DFT results

compound; symmetry; system; theory; remark; result
a 4-atom Ti cluster on bare α-Al2O3(0001); -; lowest form found, unreacted with the surface; HSE06+D3(BJ)//r2SCAN+rVV10; "the same calculation in r2SCAN+rVV10 missed its lab check; the flat form isn't level"; "binding energy per atom against isolated adatoms (positive if bound) 0.40 eV; binding energy per atom against free atoms (positive if bound) 3.77 eV; energy to split into adsorbed clusters of 2 and 2 atoms 0.63 eV"
clean (-111) face of HfO2 in the monoclinic phase; -; "surface Hf atom (bonded to 6 O, and to S of the adsorbate; 1.3 Å below the adsorbate-free surface's top heavy atom) beside reacted H2S (split into SH (on Hf) and H (on O)), coverage 0.76 × 10¹⁴ cm⁻²"; PBEsol ΔSCF on r2SCAN+rVV10 geometries; "its lab check passed, but had no case like this; other products may be lower; less sure for a transition metal in a compound"; core-level Hf 4f7/2 binding-energy shift (relative to the substrate's own line) -0.10 eV
amorphous In-Ga-Zn oxide (In:Ga:Zn = 1:3:2); -; "Ga atom (bonded to 4 O; 3.62 Å from the defect) at interstitial H (charge +1; as a hydroxyl; nearest metals Ga at 2.5 Å, Ga at 2.6 Å, In at 2.9 Å, In at 3.3 Å and Zn at 3.5 Å)"; HSE06 on r2SCAN geometries; "such values missed their lab check; a learned potential made the glass"; quadrupole coupling C_Q of ⁷¹Ga -15.4 MHz
V_Se in free-standing monolayer 2H-MoSe2; -; -; rev-vdW-DF2; -; most stable charge with Fermi level in mid gap 0.00 e
monoclinic (P21/c) Hf0.5Zr0.5O2 with Al on 12.5% of the cation sites, Ti on 6.25% of the cation sites and compensating vacancies on 3.12% of the O sites; -; stress-free, one quasi-random Hf13Zr13Al4Ti2O62 cell; LDA; -; "mean static permittivity (at fixed strain) 18.3; lowest principal static permittivity (at fixed strain) 15.8; middle principal static permittivity (at fixed strain) 18.7; highest principal static permittivity (at fixed strain) 20.3"
gaseous Co(CO)2(NO)(N2); -; name: dicarbonyl(dinitrogen)(nitrosyl)cobalt; ωB97M-V//ωB97X-D3(BJ); spin-contaminated; "Co 3d share of the extra electron's orbital in the fragmented anion 88 %; Co 4s share of the extra electron's orbital in the fragmented anion 11 %; root-mean-square radius of the extra electron's orbital in the fragmented anion 1.0 Å"
Si(001)-2×1 with all other surface sites capped by H; -; band of the Ge-Cl stretch of Cl bonded to Ge (one mode per cell) at the reacting site after the step SiH3Cl(g) → SiH3* + Cl* (at the two atoms of one dimer (bare Ge and bare Ge)), A_cell = 2.4 nm²; r2SCAN+rVV10; "not checked against measurements; this method's intensities are noisy on Si and Ge, and weak ones by twofold or more; the product may have lower forms"; infrared intensity (per cell, field normal to the surface) 13 km/mol
tetragonal Cu2TlS2; I4/mmm, No. 139; r2SCAN-optimized geometry; LAK + Boltzmann transport with a constant mean free path; not checked against measurements; "transverse orbital magnetoresistance Δρ/ρ (averaged over three axes, with field times mean free path at 100 T nm) 0.80 %; transverse orbital magnetoresistance Δρ/ρ (averaged over three axes, with field times mean free path at 1000 T nm) 35 %; longitudinal orbital magnetoresistance Δρ/ρ (averaged over three axes, with field times mean free path at 100 T nm) 0.48 %; longitudinal orbital magnetoresistance Δρ/ρ (averaged over three axes, with field times mean free path at 1000 T nm) 19 %"
low-density amorphous InGaZnO4 (5.24 g/cm³); -; "Zn atom (with a share of the trapped electrons; neighbours O at 1.95, 2.01 and 2.05 Å; nearest metal In at 2.64 Å; 5.38 Å from the defect) at interstitial H (charge -1; as a hydroxyl; nearest metals Ga at 2.5 Å, In at 2.8 Å, Zn at 3.1 Å, Ga at 3.2 Å and Zn at 5.4 Å)"; HSE06 ΔSCF on r2SCAN geometries; "not checked against measurements; a learned potential made the glass; it may ionize in a larger cell; metals trap two of the electrons, and in HSE06 such forms are almost never as stable as charge +1; includes a lasting rearrangement of the glass; without the cell's charged background, about 0.2 eV higher per unit of positive charge"; core-level Zn 2p binding-energy shift (relative to its element's mean in the defect-free film) -0.25 eV
diamond-cubic Ge; Fd-3m; O on Ge's site, net spin 1 μB at charge -1 and 0 μB at charge -2; DD-r2SCAN; it has rearranged away from the named sites; "mass-weighted displacement ΔQ between the charge states (-1/-2) 2.56 amu^½ Å; largest displacement of an atom between the charge states (-1/-2) 0.14 Å"
gaseous methyltrioxorhenium (ReO3Me); -; "O atom (bonded to Re; one of 3 alike), molecule in isolation"; PBEsol ΔSCF on r2SCAN+rVV10 geometries; its lab check passed, but lacked some of these elements; "core-level O 1s binding energy (from the vacuum level, calibrated to one measured line) 538.37 eV; core-level O 1s binding-energy shift (relative to O bonded to 2 H in gaseous H2O) -1.53 eV"
initially clean Pd(111) after adsorption of 7.6 H atoms per nm²; -; A = 0.79 nm² per surface cell; rev-vdW-DF2//r2SCAN+rVV10; "its electronic state is in doubt; r2SCAN+rVV10 missed its lab check on level shifts; r2SCAN+rVV10's magnetism here may be an artefact"; "work function 5.59 eV; change in work function from the unmodified surface 0.09 eV"
bare TiN(100); -; reaction MoF6 → MoF5* + F*, 1.16 nm² cell; RPBE//r2SCAN+rVV10; "r2SCAN+rVV10 missed its lab check on barriers; a structure isn't fully relaxed; the path was followed in a higher electronic state"; "activation barrier (from the adsorbed state) 0.37 eV; transition-state energy (relative to the separated reactants) -2.13 eV"
gas-phase dissociation HfH(NMe2)2⁺ → Hf(NMe2)2 + H⁺; -; -; ωB97M-V//ωB97X-D3(BJ); not checked against measurements; dissociation energy at 0 K 10.68 eV
aqueous cleavage of the Si-O bond of Si(OH)3-OCH3 (a cluster model of deposited SiO2) by water; -; 3 additional explicit water molecules, pure water, associative mechanism; r2SCAN-D4/SMD//B3LYP-D4; this method missed its lab check; "Gibbs energy of the reactant complex relative to the separated reactants (25 °C) 2.4 kJ/mol; Gibbs energy of the first transition state relative to the separated reactants (Si-O forms, 25 °C) 53.7 kJ/mol; Gibbs energy of the first intermediate relative to the separated reactants (adduct, 25 °C) 51.5 kJ/mol; Gibbs energy of the second transition state relative to the separated reactants (3 H transfers, 25 °C) 74.1 kJ/mol; Gibbs energy of the second intermediate relative to the separated reactants (adduct, 25 °C) 48.1 kJ/mol; Gibbs energy of the third transition state relative to the separated reactants (Si-O breaks, 25 °C) 53.2 kJ/mol"
aqueous ionization of [Sn(OH)(H2O)3]⁺ to [Sn(OH)2(H2O)] and H⁺ accompanied by H2O loss; -; -; PBE0-D3(BJ)/SMD//B3LYP-D4 with 12 explicit outer waters; "the same calculation in ωB97M-V/SMD missed its lab check; the method's mean absolute error on like measurements is 2.2 log units"; pKa at 25 °C 4.1
aqueous-phase reaction between H2O and Si(OH)3(CH(SiH3)2) producing Si(OH)4 and SiH3(CH2SiH3); -; undissociated species, c = 1 mol/L, pure H2O as implicit solvent only; PBE0-D3(BJ)/SMD//B3LYP-D4; checked against only a few measurements; Gibbs energy of reaction at 25 °C -86.5 kJ/mol
ABC-type thermal ALD of Rh on Rh(111) (A = Rh(acac)3, B = HI, C = H2); -; doses: 10 Pa for 2 s then 100 Pa for 10 s then 100 Pa for 10 s, with 5 s purges, acac: acetylacetonate; a mean-field microkinetic model on optB88-vdW//rev-vdW-DF2 (worse than guessing on published processes); "this model missed its lab check; the model has no sink for the precursor's carbon, so any that stays limits growth; no sign that the precursor is stable"; highest temperature of the ALD window (scanned from 50 to 400 °C) 400 °C
polar orthorhombic (Pca21) ZrO2 with Al on 6.25% of the cation sites, Ce on 3.12% of the cation sites and compensating vacancies on 1.56% of the O sites; -; stress-free, one quasi-random Zr29Al2CeO63 cell, single domain, axis 1 the long one and 3 along the polarization as counted from fluorite; HSE06; not checked against measurements; "piezoelectric constant e33 -1.39 C/m²; piezoelectric constant e31 -1.60 C/m²; piezoelectric constant e32 -1.58 C/m²; piezoelectric constant e15 -0.20 C/m²; piezoelectric constant e24 0.77 C/m²"
amorphous MoO3 with 4.1 OH per nm² (a model of molybdenum's native oxide); -; "reaction O-[C3H9Si]* + MoO2Cl2 → O-MoOCl2(O[C3H9Si])* at a full inhibitor layer of (dimethylamino)trimethylsilane (bound by SiMe3(NMe2) + H* → SiC3H9* + C2H7N; 2.7 per nm²), 1.46 nm² cell"; ωB97M-V//r2SCAN+rVV10; "not checked against measurements; one patch of a glass that a learned potential made"; reaction energy (from the separated reactants to the adsorbed products) -0.29 eV
amorphous GeS2; -; one H2 molecule, at one cell's lowest site, centred 3.36 Å from the nearest atom of the undisturbed glass, closest contact H to S 3.13 Å, at rest; r2SCAN+rVV10; a learned potential made the glass; "harmonic wavenumber of the guest with the glass held still (highest mode) 4360 cm-1; harmonic wavenumber of the guest with the glass held still (2nd highest mode) 210 cm-1; harmonic wavenumber of the guest with the glass held still (3rd highest mode) 200 cm-1; harmonic wavenumber of the guest with the glass held still (4th highest mode) 130 cm-1; harmonic wavenumber of the guest with the glass held still (5th highest mode) 120 cm-1"
clean (0001) surface of ruthenium; -; "TiCl4 adsorbed on a full inhibitor layer of acetic acid (bound by AcOH → C2H3O2* + ½ H2; 7.6 per nm²), less one molecule per cell,, cell footprint 1.57 nm², gas pressure set to 10 Pa"; transition-state theory on optB88-vdW//r2SCAN+rVV10; "not checked against measurements; with estimated vibrations"; log10 of the equilibrium fractional coverage by the intact molecule, ignoring reactions (250 °C) -6.0
SiCl2* -> SiCl* + Cl* on RhSi(011) with the MnP structure, Si-terminated, in the b < a < c setting; -; -; optB88-vdW//rev-vdW-DF2; the same calculation in rev-vdW-DF2 missed its lab check; "activation barrier from the adsorbed reactant 0.30 eV; energy of the transition state relative to the gas-phase reactant -2.36 eV"
monoclinic ZrO2; P21/c; N on O's site next to interstitial H, charge +1, spin 1/2, on the O site with 3 Zr at a mean 2.09 Å, about C1 symmetry, nucleus: O with 3 Zr at 2.05 to 2.20 Å, 2.64 Å from the atom with the most spin; DD-PBE0 on HSE06 geometries; "this charge is never the stable one; the sign means little, as η is near 1"; quadrupole coupling eQVzz/h of ¹⁷O -1.35 MHz
Cu; Fm-3m; interstitial B, most stable site, B next to 6 Cu; r²SCAN; -; "shortest B-Cu distance 1.95 Å; distance of B from the nearest ideal Cu site 1.79 Å"
bare W(110); -; "F atom (in C4F3; bonded to C; one of 3 alike) of reacted hexafluorobutadiene (split into 3 × F (on W) and C4F3 (on W)), coverage 0.88 per nm²"; r2SCAN on r2SCAN+rVV10 geometries; other products may be lower; "Bader charge of F (ground state) -0.67 e; Bader charge of F (with the core hole, counting its charge) 0.01 e; adsorbate's gain of Bader electrons with the core hole (which overstates the charge transfer) 0.71; range of the initial-state F 1s shifts over the like atoms (highest less lowest) 0.37 eV"
rhombohedral Rh7La2; R-3m, No. 166; r2SCAN-optimized geometry; LAK + Boltzmann transport with a constant mean free path; "the same calculation in r2SCAN missed its lab check; so anisotropic that a polycrystal's value can lie far from the mean"; "apparent carrier density from the size of the mean Hall coefficient at 295 K 7.32 ×10²² cm⁻³; Hall mobility at 295 K per nm of mean free path 0.643 cm²/(V s)"
free-standing Hf0.5Zr0.5O2 slab (parent phase: polar orthorhombic Pca21, orientation: (101), cation layers: 8); -; bare slab strained biaxially to +3%, with c as the polar axis and Hf planes alternating with Zr planes; r2SCAN+rVV10; "not checked against measurements; includes the effect of the field from its faces' net charge; it may have no barrier to the lower form; only metastable"; "excess stress per face along the cell's 5.19 Å edge (positive if tensile) -5.55 N/m; excess stress per face perpendicular to the cell's 5.19 Å edge (positive if tensile) -2.20 N/m; magnitude of the shear excess stress per face along the cell's 5.19 Å edge 0.06 N/m"
cubic CeO2; -; F replacing O (F_O); HSE06; this method missed its lab check on levels; "zero phonon line (hole capture at charge 0) 2.99 eV; relaxation energy (hole capture at charge 0) 0.74 eV; mean phonon energy (hole capture at charge 0) 64 meV; lower bound on the Huang Rhys factor (hole capture at charge 0) 11.6; classical barrier to nonradiative capture (hole capture at charge 0) 1.72 eV; emission peak if radiative (hole capture at charge 0) 2.25 eV"
bare Mo(110) versus amorphous SiO2 with 4.1 OH per nm²; -; initial uptake of WF6 with no inhibitor, precursor at 10 Pa; transition-state theory on optB88-vdW//r2SCAN+rVV10 (no better than guessing on published processes); "r2SCAN+rVV10 missed its lab check on sticking probabilities; first steps on ideal surfaces, not a film's selectivity; one patch of a glass that a learned potential made; the slab has a lower form; this approach missed its lab check on selectivity; uptake on Mo(110) may be too high"; "log10 of the uptake rate on Mo(110) over that on SiO2 (250 °C) 6.3; log10 of the uptake rate on Mo(110) over that on SiO2 (400 °C) 6.0; log10 of the uptake rate on Mo(110) over that on SiO2 (550 °C) 4.9"
wurtzite Al0.67Sc0.33N with Ga on 16.7% of the cation sites; -; (0001) film at 0% biaxial strain, one quasi-random Al24Sc16Ga8N48 cell, uniform polarization reversal through the layered hexagonal structure; r2SCAN+rVV10; not checked against measurements; "switching barrier 266.5 meV per formula unit; energy of the reversed state relative to the start, with the dopants left in place 2.0 meV per formula unit"
the gas-phase reaction SiCl2(AsH3) → SiCl2 + AsH3; -; -; a collision-limit estimate on ωB97M(2)//PBE0-D3(BJ); "not checked against measurements; at the collision or kT/h limit"; log10 of an upper bound on the high-pressure rate constant in s⁻¹ (200 °C) 13.0